Calculated properties

Crystal	Space group	Functional	Volume [Å³ per atom]
Ca2PF	Pmmn, No. 59	DFT (r2SCAN)	21.2
Ba3PbCl4F4	P4mm, No. 99	DFT (r2SCAN)	22.6